Calculations on the elementary step N₂O* → NO* + N* on the Rh(111) surface precovered by 2.5 Me-amd nm⁻² (1.57 nm² cell, Me-amd: N,N'-dimethylacetamidinate) with harmonic transition-state theory on optB88-vdW//rev-vdW-DF2 (remark: the same calculation in rev-vdW-DF2 missed its lab check on clean surfaces' barriers) yield a log₁₀ of the forward rate constant k_f (s⁻¹) at 200 °C of 9.5, a log₁₀ of the forward rate constant k_f (s⁻¹) at 300 °C of 10.0, a log₁₀ of the forward rate constant k_f (s⁻¹) at 400 °C of 10.4, a log10 of the reverse reaction rate per site in s⁻¹ at unit coverages and 300 °C of -4.6 and a log10 of the reactive sticking coefficient at 300 °C, neglecting site blocking by the layer of 0.0.
Calculations on Si on B's site in BN [F-43m] (net spin 0 μB at charge +1 and 1 μB at charge 0) with HSE06 (remark: one charge is never the lowest (negative U); depends on the cell's size) yield a mass-weighted lattice relaxation ΔQ between the +1 and 0 charge states of 0.32 amu^½ Å and a peak atomic displacement for the +1/0 charge-state pair of 0.04 angstrom.
With LAK with a full core hole on r2SCAN geometries, we obtain for an O atom (neighbours Zn at 1.85 Å (which has 3 O), Zn at 1.94 Å (4 O), Zn at 1.95 Å (4 O)) in Ga-Zn-O in the amorphous phase (Ga:Zn at. ratio 1:5) (sample 1, generated by quenching, no defect introduced, smeared by 1 eV, energy axis anchored to the peak position measured for ZnO) (remark: not checked against measurements; a learned potential made the glass) an O K-edge XAS peak cross-section (1st of 5 peaks) of 1.00 Mb, an oxygen K-edge photoabsorption cross section at peak 2 of 5 of 0.56 Mb, an absolute height of the 3rd of 5 oxygen K-edge absorption peaks of 0.58 Mb, an O K-edge NEXAFS peak height (absolute cross section, 4th of 5 peaks) of 0.45 Mb and an O K-edge NEXAFS peak height (absolute cross section, 5th of 5 peaks) of 0.37 Mb.
Calculations on the reaction Al(CH3CH(CH2)CH3)(dmap)* → Al(dmap)* + CH3CH(CH2)CH3* on Al-terminated NiAl(100) (dmap: 1-dimethylamino-2-propoxide) with harmonic transition-state theory on rev-vdW-DF2 (remark: this method missed its lab check on barriers; the saddle has no imaginary mode on a rigid slab) yield a log₁₀ of the forward rate constant k_f (s⁻¹) at 200 °C of 6.6, a log₁₀ of the forward rate constant k_f (s⁻¹) at 300 °C of 7.6, a log₁₀ of the forward rate constant k_f (s⁻¹) at 400 °C of 8.3 and a log10 of the reverse reaction rate per site in s⁻¹ at unit coverages and 300 °C of 4.6.
Calculations on platinum diffusing by the vacancy mechanism in WC [P-6m2, no. 187] (substitutional on the C site, paired with a C vacancy, chemical potentials limited by the elemental phases or spontaneous vacancy formation, competing compounds neglected) with optB86b-vdW on r2SCAN geometries (remark: the same calculation in r2SCAN missed its lab check; an upper bound; diffusion in real samples may be far faster) yield a W-rich activation energy for diffusion via equilibrium vacancies of 4.97 eV and a C-rich activation energy for diffusion via equilibrium vacancies of 5.46 eV.
With PBEsol, we obtain for the band of the bend of CH bonded to two C and Hf (mixed with the C-C stretch of CH bonded to two C and Hf; the 4th highest in wavenumber of 6 such; 4 modes per cell) at the reacting site before the step O-Hf(C5H5)2Cl* + H2O → O-Hf(C5H5)2(OH)* + HCl (earlier: HfCp2Cl2 binds at O-H and loses Cl as HCl) on α-cristobalite SiO2(101) with 4.9 single silanols per nm² (1.6 nm² cell) (remark: such values missed their lab check in r2SCAN+rVV10) an intensity-weighted centroid of the harmonic frequencies of 1010 cm^-1.
Calculations on Co on Hf's site in HfSiO4 [I41/amd] (charge +1, spin 3, about C1 symmetry, nucleus: Hf with 8 O at 2.07 to 2.28 Å, 3.87 Å from the atom with the most spin) with DD-PBE0 on HSE06 geometries (remark: a lower, rearranged state exists; the ground state is unsure) yield a spin density integrated over the atom's Voronoi cell of -0.011 electrons.
With LDA, we obtain for wurtzite ZnO containing 8.33 at.% cadmium relative to total cations ((0001)-oriented film at +2% epitaxial strain, biaxial, one Zn₄₄Cd₄O₄₈ special quasirandom structure, uniform switching through the hexagonal layered (h-BN-type) phase) (remark: not checked against measurements) a transition-state energy for polarization switching, relative to the initial polar state of 162.5 meV per formula unit, a ΔE(reversed − initial), same dopant site occupancy of 0.0 meV per formula unit and a spontaneous polarisation along c, taken as half the switched charge of 77.1 μC/cm2.
With PBEsol ΔSCF on r2SCAN+rVV10 geometries, we obtain for an N atom (in C4H12N2Ti; bonded to 2 C and Ti) of the adsorbed product of the step Ti(NMe2)3* → Ti(NMe2)2* + NMe2* (earlier: Ti(NMe2)4 dissociates at its bond to NMe2) on pristine iridium (111) substrate (surface concentration Γ = 0.98 nm⁻²) (remark: its lab check passed, but had no case like this; the product may have lower forms) a N 1s core-level binding energy relative to E_F (calibrated against one experimental peak) of 397.79 eV.
Calculations on an O atom (neighbours In at 2.09 Å (which has 5 O), In at 2.18 Å (5 O), In at 2.25 Å (5 O), In at 2.35 Å (5 O); 2.8 Å from the defect) at interstitial H (charge -1; as H on metal; nearest metals In at 1.9 Å, In at 2.2 Å, Ga at 2.9 Å, Zn at 2.9 Å and In at 3.1 Å) in amorphous In-Ga-Zn oxide (In:Ga:Zn = 10:1:1) with LAK on r2SCAN geometries (remark: such values missed their lab check; a learned potential made the glass; usually not the lowest form at this charge) yield a ¹⁷O quadrupolar coupling constant C_Q of 1.99 MHz and an asymmetry parameter η of the electric field gradient tensor of 0.73.
Calculations on an In atom (bonded to 5 O; 2.13 Å from the defect) at an O vacancy (charge +2; the missing O was bonded to 2 In and 1 Ga; nearest metals In at 2.1 Å, In at 2.7 Å, Ga at 3.0 Å, Ga at 3.0 Å and Ga at 3.2 Å) in In-Ga-O in the amorphous phase (In:Ga at. ratio 1:1) with HSE06 on r2SCAN geometries (remark: such values missed their lab check, which had only other elements; a learned potential made the glass; includes a lasting rearrangement of the glass) yield a ¹¹⁵In C_Q of 341 MHz.
With r2SCAN, we obtain for the recoil ejection of HfCl4 from the surface of amorphous HfO₂ with 2 Cl substituted for each O at 7.5 per nm², from the bare surface (kick along the outward normal to the entire HfCl₄ group with the ligands it shares with neighbours, 2 Hf–Cl and 1 Cl–Hf surface bonds, Hf 1.39 Å beneath the top atom, cell area 1.19 nm², 0 K) (remark: a learned potential made the glass; on a coarse k-mesh that may miss the band edges) a computed E_g (slab, before recoil) of 3.47 eV.
Calculations on W substituting for Ga near the a-Al₂O₃/a-InGa₃Zn₂O₈ interface (interface 1, depth 0.6 Å into a-InGa₃Zn₂O₈, 4 oxygen neighbors) with TASK (remark: one site in one model; includes a wider rearrangement of the stack; a lower state of another sort isn't counted; not converged with the cell's size) yield an effective Hubbard correlation energy U of the defect at charge +2 of -0.19 eV.
Calculations on zinc-blende-type Al₀.₇₅Sc₀.₂₅N alloyed with Ca and Hf at cation fractions of 4.17% and 4.17%, respectively (σ = 0, single SQS configuration, Al₃₂Sc₁₂Hf₂Ca₂N₄₈) with HSE06 on r2SCAN+rVV10 geometries (remark: not checked against measurements) yield an energy relative to the wurtzite phase of 130.1 meV per formula unit.
Calculations on AlAs [F-43m, no. 216] (sheared along [100] on (001), cell otherwise free to relax) with RPBE yield a true shear stress at a shear strain of 21% of 9.96 GPa, a true shear stress at a shear strain of 24.5% of 11.1 GPa, a true shear stress at a shear strain of 28% of 11.9 GPa, a true shear stress at a shear strain of 31.5% of 12.0 GPa, a true shear stress at a shear strain of 33.2% of 11.8 GPa and a true shear stress at a shear strain of 35% of 11.3 GPa.
With r2SCAN+rVV10, we obtain for the etch step (*Ge)(*GeH)2GeH + HBr(g) → (*GeH)2GeHBr + *GeH (HBr breaking the Ge-Ge back bond) on hydrogen-terminated germanium (110) with one Ge-H bond per top-layer atom (lateral cell size: 1.36 nm²) a Δμ_z per cell (TS − initial surface, z pointing out of the surface) of -0.32 e Å, a net charge on the reacting Br atom at the transition state from Hirshfeld population analysis of -0.15 e, a net charge on the reacting H atom at the transition state from Hirshfeld population analysis of -0.03 e and a change in the slab's outward dipole per simulation cell from the unreacted surface to the products before desorption of -0.16 e Å.